Task: estimate the r2SCAN+rVV10 result for a free-standing (101) film of 6 cation layers cut from polar orthorhombic (Pmn21) HfO2 (indexed on a 3.4 × 5.1 × 3.8 Å cell, with 1 × (F⁻ added on the positive face and O replaced by F on the negative face) per 26 Å² cell) (remark: the same calculation in HSE06 missed its lab check; it may have no barrier to the lower form; only metastable; the k-mesh can miss a band edge).
Answer: ionisation energy (from the bulk band edge, polarization's positive face) 7.23 eV and ionisation energy (from the bulk band edge, polarization's negative face) 7.20 eV

Q: What does r2SCAN+rVV10 give for a T-phase (P42/nmc) Hf₀.₅Zr₀.₅O₂ (110) film with 2 layers of metal ions and vacuum on both sides ((a, b, c) = (3.6, 3.6, 5.2) Å for indexing, Hf/Zr/Hf/Zr plane sequence, bare slab, symmetry-restricted) (remark: the same calculation in HSE06 missed its lab check; keeps its phase only while its symmetry is held; the k-mesh can miss a band edge)?
A: The ionisation energy (from the bulk band edge, mean of both faces) is 8.74 eV.

Q: What does r2SCAN+rVV10 give for a polar o-phase (Pca21) ZrO₂ (001) film with 12 layers of metal ions and vacuum on both sides (polar axis [001], coverage of 2 H₂O per 27 Å² on each face, with 1 H⁺ per 27 Å² shifted from the positive face to the negative face) (remark: the same calculation in HSE06 missed its lab check; sensitive to the arrangement of H; the k-mesh can miss a band edge)?
A: The ionisation energy (from the bulk band edge, polarization's positive face) is 6.23 eV and the ionisation energy (from the bulk band edge, polarization's negative face) is 5.29 eV.